First-principles data

Q: What does DFT-r2SCAN give for the magnesium zinc beryllium sulfide MgZn$_2$BeS$_4$ [Pc]?
A: The electron density-of-states effective mass is 0.28 m0, the density of states effective mass of holes m$_{dh}$ is 1.38 m0, the smallest vertical gap to the next band up among states near the conduction band edge is 0.50 eV, the m*$_e$ along the lightest axis is 0.25 m0, the largest principal value of the conduction-band effective mass tensor is 0.33 m0 and the energy of the lowest opposite-spin conduction state above the conduction band minimum is 0.00 eV.